Relaxed structures from a DFT study of interstitial Cu at the P core of the 30° Shockley partial in BP (F-43m)

They can include metastable forms and reference structures, such as a clean host or a free molecule. Learned potentials proposed many of the starting structures, and made any amorphous part.

The defect in the dipole's cell (B288CuP288, charge +1), relaxed in r2SCAN:
577
Lattice="17.1489 -15.7539 0.7958 16.2748 15.7539 -0.6512 0 0 12.8304" pbc="T T T"
P 10.004 7.54 -0.248
B 11.877 8.189 -0.156
B 22.994 8.184 -0.197
B 13.821 2.946 -0.052
P 13.771 4.91 -0.104
P 19.334 4.907 -0.083
B 15.625 5.561 -0.083
B 21.172 5.568 -0.125
P 15.606 7.524 -0.094
P 21.154 7.521 -0.135
B 17.46 8.174 -0.09
P 17.464 10.137 -0.067
P 11.892 10.165 -0.136
B 13.767 10.806 -0.076
B 19.315 10.786 -0.085
P 17.544 2.288 -0.015
B 19.378 2.947 -0.04
P 19.336 12.748 -0.033
P 13.812 12.773 -0.011
B 15.686 13.43 0.014
P 10.352 -0.367 0.112
B 12.138 0.318 0.058
B 17.622 0.324 0.065
B 10.376 -2.343 0.229
B 21.469 -2.281 0.212
P 23.418 -5.547 0.361
B 8.578 -5.029 0.372
B 25.289 -4.864 0.449
P 8.592 -3.119 0.352
P 25.292 -2.86 0.407
P 6.719 -5.635 0.466
B 4.902 -2.358 0.57
B 27.209 -2.253 0.73
P 4.964 -0.368 0.708
B 3.183 0.332 0.797
P 32.961 -0.337 0.93
B 31.147 0.336 0.972
P 3.363 2.311 0.962
B 5.261 2.953 1.034
P 27.366 -0.284 1.09
P 5.304 4.925 1.103
B 27.599 3.022 1.229
P 27.619 4.963 1.258
B 7.187 5.553 1.254
B 9.069 8.213 1.323
P 9.151 2.251 1.419
P 25.768 2.394 1.412
P 10.964 4.906 1.421
B 23.934 5.605 1.374
P 23.922 7.544 1.38
P 7.705 -0.509 1.458
B 11.007 2.936 1.484
B 22.141 2.965 1.505
P 16.559 4.905 1.531
P 22.105 4.923 1.466
B 12.826 5.563 1.48
B 18.405 5.558 1.521
P 12.813 7.534 1.464
P 18.384 7.517 1.51
B 14.677 8.181 1.505
B 20.23 8.168 1.482
P 14.687 10.149 1.529
P 20.226 10.122 1.499
B 16.549 10.799 1.547
B 20.405 0.332 1.642
P 14.763 2.288 1.578
P 20.317 2.295 1.564
B 16.606 2.943 1.577
P 16.586 12.764 1.605
B 18.444 13.422 1.599
B 16.821 -12.77 1.749
P 13.026 -0.343 1.703
P 18.575 -0.33 1.671
P 24.075 -0.276 1.668
B 9.412 0.302 1.669
B 14.857 0.325 1.677
P 14.965 -13.433 1.755
P 16.865 -10.806 1.807
B 18.726 -10.153 1.825
P 18.744 -8.185 1.848
B 15.035 -7.53 1.843
P 15.022 -5.571 1.831
B 16.866 -4.914 1.821
P 11.299 -2.984 1.835
P 16.824 -2.951 1.774
B 13.118 -2.306 1.782
B 18.666 -2.293 1.772
B 13.185 -10.141 1.854
P 13.191 -8.187 1.871
B 20.606 -7.534 1.889
P 20.601 -5.563 1.871
B 11.321 -4.942 1.882
B 22.461 -4.901 1.93
P 22.43 -2.928 1.864
B 7.647 -2.437 1.928
B 24.282 -2.233 1.923
P 24.352 -8.208 2.029
B 9.496 -7.568 1.967
P 9.493 -5.626 1.968
B 25.762 0.535 1.988
P 26.232 -5.549 2.097
B 5.797 -4.993 2.095
P 5.803 -3.051 2.121
B 28.115 -4.921 2.253
P 28.152 -2.949 2.321
B 6.053 0.313 2.277
B 30.054 -2.314 2.396
P 2.261 -0.344 2.377
B 0.446 0.333 2.421
P 30.242 -0.334 2.561
B 28.464 0.337 2.637
P 6.215 2.271 2.632
P 28.512 2.331 2.778
B 8.134 2.87 2.935
P 8.133 4.874 2.901
B 26.698 5.615 2.882
B 24.839 3.113 2.979
P 24.84 5.013 2.973
B 10.006 5.551 2.991
P 10.004 7.541 2.961
B 22.998 8.173 3.013
P 11.96 2.28 3.137
P 23.056 2.332 3.114
P 13.767 4.908 3.105
P 19.338 4.906 3.124
B 15.622 5.559 3.126
B 21.177 5.565 3.082
P 15.605 7.524 3.113
P 21.155 7.519 3.073
B 11.876 8.19 3.054
B 17.46 8.174 3.118
P 17.465 10.137 3.14
P 11.89 10.168 3.075
B 13.765 10.807 3.136
B 19.319 10.786 3.122
B 23.09 0.353 3.218
P 17.549 2.288 3.191
B 13.813 2.942 3.159
B 19.384 2.945 3.167
P 19.346 12.749 3.174
P 13.807 12.775 3.202
B 15.68 13.43 3.227
P 17.723 -13.436 3.341
P 15.807 -0.333 3.286
P 21.303 -0.317 3.281
B 12.072 0.319 3.297
B 17.639 0.325 3.267
B 14.072 -12.762 3.386
B 19.596 -12.773 3.365
P 14.101 -10.801 3.438
P 19.648 -10.808 3.429
B 15.949 -10.148 3.421
P 15.961 -8.185 3.442
B 17.813 -7.531 3.447
P 17.801 -5.567 3.434
B 14.091 -4.92 3.434
P 14.053 -2.96 3.389
P 19.612 -2.949 3.401
B 10.369 -2.336 3.443
B 15.886 -2.296 3.366
B 21.458 -2.28 3.423
P 10.235 -0.378 3.351
B 21.522 -10.165 3.49
P 10.427 -8.202 3.547
P 21.544 -8.188 3.509
B 12.266 -7.538 3.486
P 12.255 -5.585 3.475
B 19.654 -4.913 3.455
B 23.415 -7.538 3.599
P 23.42 -5.549 3.568
B 8.545 -4.988 3.59
P 8.569 -3.029 3.577
P 25.304 -2.873 3.609
Cu 7.418 -0.894 3.626
P 6.708 -5.634 3.68
B 25.294 -4.87 3.654
B 4.926 -2.364 3.788
B 27.233 -2.266 3.919
P 5.047 -0.375 3.923
B 25.798 0.53 3.875
B 3.222 0.337 3.97
P 27.476 -0.298 4.189
P 32.941 -0.337 4.159
B 31.122 0.335 4.206
P 3.369 2.312 4.161
B 5.266 2.945 4.235
P 5.307 4.922 4.306
B 27.614 3.028 4.407
P 25.792 2.388 4.477
P 27.624 4.966 4.456
B 7.189 5.55 4.46
B 9.068 8.213 4.532
P 9.113 2.238 4.642
P 10.955 4.898 4.631
B 23.933 5.606 4.608
P 23.922 7.545 4.606
B 10.989 2.922 4.696
B 22.137 2.966 4.723
P 16.559 4.905 4.737
P 22.103 4.924 4.682
B 12.821 5.558 4.689
B 18.405 5.558 4.727
P 12.811 7.53 4.672
P 18.383 7.516 4.717
B 14.676 8.178 4.713
B 20.228 8.167 4.69
P 14.688 10.146 4.736
P 20.222 10.119 4.711
P 24.18 -0.27 4.764
P 14.766 2.288 4.783
P 20.313 2.295 4.781
B 16.607 2.943 4.782
B 16.55 10.797 4.754
P 16.59 12.763 4.811
B 18.449 13.421 4.803
P 13.043 -0.342 4.895
P 18.565 -0.33 4.895
B 14.866 0.324 4.871
B 20.389 0.331 4.872
P 14.96 -13.434 4.97
B 16.818 -12.77 4.962
P 16.864 -10.806 5.016
B 18.725 -10.151 5.034
P 15.021 -5.571 5.039
B 16.865 -4.914 5.029
P 11.3 -2.985 5.045
P 16.823 -2.952 4.983
B 13.12 -2.306 4.986
B 18.663 -2.294 4.982
B 9.252 0.287 4.981
B 13.188 -10.138 5.058
P 13.192 -8.186 5.078
P 18.744 -8.184 5.056
B 15.035 -7.53 5.05
B 20.607 -7.532 5.097
P 20.604 -5.56 5.078
B 11.322 -4.942 5.085
B 22.467 -4.896 5.135
P 22.441 -2.92 5.067
B 24.306 -2.226 5.113
P 24.352 -8.21 5.236
B 9.496 -7.569 5.164
P 9.493 -5.627 5.165
P 26.229 -5.547 5.307
B 5.789 -4.995 5.313
B 7.604 -2.421 5.295
P 5.782 -3.056 5.371
B 28.109 -4.916 5.465
P 28.143 -2.939 5.538
B 30.039 -2.308 5.611
P 2.292 -0.346 5.571
B 0.474 0.334 5.613
B 5.882 0.33 5.611
P 7.592 -0.498 5.807
P 30.156 -0.324 5.796
B 28.313 0.36 5.874
P 6.177 2.285 5.865
P 28.467 2.337 5.989
P 8.126 4.877 6.114
B 26.704 5.604 6.088
B 8.116 2.878 6.153
B 24.901 2.96 6.177
P 24.872 4.931 6.175
B 10.002 5.55 6.2
P 10.003 7.539 6.168
B 22.993 8.184 6.22
P 11.968 2.279 6.34
P 23.081 2.312 6.315
P 13.769 4.908 6.312
P 19.334 4.907 6.332
B 15.624 5.559 6.333
B 21.172 5.568 6.29
P 15.605 7.523 6.321
P 21.154 7.521 6.282
B 11.876 8.188 6.26
B 17.459 8.173 6.326
P 17.462 10.136 6.349
P 11.891 10.165 6.279
B 13.767 10.806 6.34
B 19.313 10.786 6.333
B 23.225 0.357 6.399
P 17.544 2.288 6.4
B 13.817 2.943 6.364
B 19.378 2.947 6.375
P 19.333 12.749 6.389
P 13.812 12.773 6.404
B 15.685 13.43 6.43
P 17.731 -13.436 6.546
P 15.793 -0.334 6.496
P 21.376 -0.319 6.468
B 12.123 0.315 6.482
B 17.621 0.324 6.478
B 14.05 -12.768 6.596
B 19.602 -12.775 6.572
P 14.093 -10.805 6.646
P 19.651 -10.809 6.636
B 15.945 -10.15 6.629
P 15.96 -8.186 6.65
P 17.803 -5.567 6.641
B 14.087 -4.92 6.642
P 14.049 -2.959 6.598
P 19.618 -2.945 6.606
B 15.881 -2.297 6.574
B 21.469 -2.281 6.627
P 10.331 -0.375 6.558
B 21.524 -10.167 6.697
P 21.544 -8.189 6.716
B 12.264 -7.541 6.693
B 17.813 -7.531 6.655
P 12.25 -5.586 6.684
B 19.657 -4.911 6.662
B 10.37 -2.347 6.653
P 10.422 -8.203 6.754
B 23.415 -7.538 6.807
P 23.418 -5.548 6.776
B 8.574 -5.026 6.793
P 8.587 -3.114 6.799
P 25.292 -2.86 6.822
P 6.717 -5.634 6.888
B 25.289 -4.864 6.864
B 4.895 -2.351 7.004
B 27.209 -2.253 7.145
P 4.937 -0.356 7.159
B 3.163 0.336 7.221
P 32.961 -0.337 7.345
B 31.147 0.336 7.386
P 3.356 2.314 7.381
P 27.366 -0.284 7.505
B 5.255 2.96 7.459
P 5.301 4.929 7.522
B 27.599 3.022 7.644
P 27.619 4.963 7.672
B 7.185 5.554 7.671
B 9.068 8.213 7.738
P 9.142 2.244 7.844
P 25.768 2.394 7.827
P 10.961 4.903 7.837
B 23.934 5.604 7.789
P 23.923 7.543 7.796
B 11.002 2.93 7.901
B 22.141 2.965 7.92
P 16.559 4.905 7.946
P 22.105 4.923 7.881
B 12.824 5.561 7.896
B 18.405 5.558 7.936
P 12.812 7.532 7.88
P 18.384 7.518 7.926
B 14.676 8.18 7.921
B 20.23 8.169 7.898
P 14.686 10.148 7.945
P 20.227 10.123 7.916
P 14.763 2.287 7.993
P 20.317 2.295 7.979
B 16.606 2.943 7.991
B 16.547 10.798 7.963
P 16.584 12.764 8.022
B 18.439 13.423 8.017
P 7.672 -0.542 8.117
P 13.029 -0.344 8.119
P 18.576 -0.33 8.085
P 24.075 -0.276 8.083
B 9.388 0.294 8.133
B 14.858 0.324 8.09
B 20.406 0.332 8.056
P 14.965 -13.433 8.17
B 16.82 -12.77 8.165
P 16.865 -10.806 8.222
B 18.726 -10.153 8.241
P 15.022 -5.572 8.245
B 16.866 -4.914 8.236
P 16.825 -2.952 8.188
B 13.116 -2.307 8.198
B 18.667 -2.294 8.187
B 13.185 -10.141 8.269
P 13.191 -8.188 8.285
P 18.744 -8.185 8.263
B 15.035 -7.531 8.257
B 20.606 -7.534 8.304
P 20.601 -5.563 8.286
B 11.321 -4.943 8.298
B 22.461 -4.901 8.345
P 11.295 -2.985 8.259
P 22.43 -2.928 8.279
B 24.283 -2.233 8.338
P 24.351 -8.208 8.445
B 9.497 -7.568 8.381
P 9.493 -5.627 8.387
B 7.645 -2.445 8.393
B 25.763 0.535 8.403
P 26.231 -5.549 8.512
B 5.796 -4.987 8.515
P 5.805 -3.044 8.553
B 28.115 -4.921 8.668
P 28.152 -2.948 8.736
B 6.015 0.303 8.731
B 30.054 -2.314 8.811
P 2.25 -0.343 8.8
B 0.439 0.333 8.84
P 30.243 -0.334 8.976
B 28.464 0.337 9.052
P 6.209 2.268 9.053
P 28.512 2.332 9.193
P 8.131 4.875 9.318
B 26.699 5.614 9.297
B 8.129 2.873 9.354
B 24.839 3.113 9.394
P 24.84 5.012 9.388
B 10.005 5.551 9.406
P 10.004 7.541 9.376
B 23 8.175 9.427
P 23.056 2.332 9.529
P 13.768 4.908 9.52
P 19.339 4.906 9.539
B 15.623 5.56 9.54
B 21.178 5.566 9.497
P 15.606 7.524 9.528
P 21.157 7.52 9.488
B 11.875 8.19 9.469
B 17.46 8.175 9.533
P 11.889 10.168 9.49
B 19.319 10.79 9.537
B 23.09 0.353 9.634
P 11.964 2.278 9.551
P 17.55 2.288 9.606
B 13.815 2.942 9.573
B 19.385 2.946 9.582
P 17.466 10.139 9.555
B 13.764 10.807 9.551
P 13.806 12.775 9.617
P 19.35 12.753 9.589
B 15.678 13.43 9.643
P 15.811 -0.333 9.699
P 21.303 -0.317 9.696
B 12.082 0.316 9.711
B 17.641 0.325 9.681
P 17.721 -13.436 9.758
B 14.072 -12.762 9.802
B 19.593 -12.773 9.785
P 19.647 -10.807 9.847
B 15.949 -10.148 9.836
P 17.801 -5.568 9.849
B 14.092 -4.921 9.849
P 14.054 -2.961 9.804
P 19.613 -2.949 9.816
B 15.887 -2.296 9.78
B 21.458 -2.28 9.838
P 10.256 -0.375 9.777
P 14.101 -10.802 9.853
B 21.52 -10.162 9.908
P 15.961 -8.185 9.857
P 21.543 -8.187 9.926
B 12.266 -7.539 9.901
B 17.813 -7.531 9.863
P 12.256 -5.587 9.89
B 19.654 -4.913 9.87
B 10.357 -2.333 9.862
P 10.428 -8.203 9.961
B 23.415 -7.537 10.015
P 23.42 -5.548 9.983
B 8.556 -4.975 10.005
P 8.551 -3.02 10.001
P 25.304 -2.873 10.024
P 6.718 -5.632 10.093
B 25.294 -4.87 10.069
B 4.929 -2.352 10.198
B 27.233 -2.265 10.335
P 5.051 -0.372 10.316
B 25.798 0.53 10.29
B 3.231 0.326 10.39
P 27.476 -0.298 10.604
P 32.938 -0.337 10.577
B 31.12 0.335 10.623
P 3.369 2.307 10.577
B 5.265 2.948 10.65
P 5.306 4.923 10.722
B 27.614 3.028 10.823
P 25.792 2.388 10.892
P 27.624 4.966 10.872
B 7.188 5.552 10.876
B 9.068 8.214 10.947
P 10.958 4.899 11.045
B 23.933 5.606 11.023
P 23.924 7.544 11.02
P 9.122 2.239 11.052
B 10.993 2.925 11.108
B 22.137 2.966 11.138
P 22.103 4.924 11.097
B 12.823 5.559 11.103
B 18.405 5.558 11.142
P 12.812 7.53 11.087
P 18.384 7.517 11.132
B 14.676 8.179 11.128
B 20.229 8.168 11.104
P 20.225 10.121 11.123
P 24.18 -0.27 11.179
P 14.769 2.288 11.197
P 20.313 2.295 11.196
B 16.609 2.944 11.197
P 16.561 4.906 11.152
P 14.688 10.146 11.151
B 16.55 10.798 11.168
P 16.59 12.763 11.225
B 18.449 13.422 11.216
P 13.055 -0.342 11.307
P 18.565 -0.33 11.311
B 14.874 0.324 11.285
B 20.389 0.331 11.287
P 14.959 -13.434 11.386
B 16.817 -12.77 11.378
P 16.863 -10.806 11.432
B 16.865 -4.914 11.445
P 16.823 -2.952 11.398
B 13.122 -2.306 11.4
B 18.664 -2.294 11.398
B 9.289 0.288 11.365
B 18.724 -10.151 11.45
B 13.188 -10.139 11.474
P 13.192 -8.186 11.493
P 18.744 -8.184 11.472
B 15.035 -7.53 11.466
B 20.607 -7.531 11.513
P 15.022 -5.571 11.454
P 20.603 -5.559 11.494
B 11.325 -4.944 11.499
P 11.301 -2.986 11.455
P 22.441 -2.92 11.482
B 24.306 -2.226 11.528
B 9.499 -7.57 11.579
P 9.497 -5.631 11.575
B 22.467 -4.896 11.551
P 24.352 -8.208 11.651
P 26.229 -5.547 11.722
B 5.792 -4.992 11.722
B 7.623 -2.438 11.657
P 5.796 -3.052 11.766
B 28.109 -4.916 11.88
P 28.142 -2.939 11.953
B 30.038 -2.308 12.027
P 7.617 -0.537 11.975
P 2.292 -0.346 11.983
B 0.475 0.333 12.032
B 5.91 0.315 11.965
P 30.155 -0.324 12.212
B 28.312 0.36 12.29
P 6.189 2.275 12.267
P 28.467 2.337 12.405
P 8.128 4.877 12.526
B 26.704 5.604 12.504
B 8.123 2.879 12.561
B 24.901 2.96 12.593
P 24.872 4.932 12.591
B 10.004 5.551 12.613
P 23.081 2.313 12.73
B 23.225 0.357 12.815
P 11.974 2.281 12.753
P 15.794 -0.334 12.913
P 21.376 -0.319 12.884
P 17.732 -13.437 12.961
B 14.05 -12.768 13.012
B 19.603 -12.777 12.986
B 15.945 -10.15 13.045
P 14.05 -2.959 13.012
P 19.618 -2.945 13.022
B 15.882 -2.297 12.989
P 14.093 -10.805 13.062
P 19.651 -10.81 13.051
B 21.524 -10.167 13.112
P 15.959 -8.186 13.065
P 21.544 -8.189 13.131
B 12.264 -7.541 13.109
B 17.812 -7.531 13.071
P 12.251 -5.587 13.098
P 17.803 -5.566 13.057
B 14.088 -4.92 13.058
B 19.657 -4.911 13.078
P 10.423 -8.203 13.169
B 23.415 -7.537 13.222
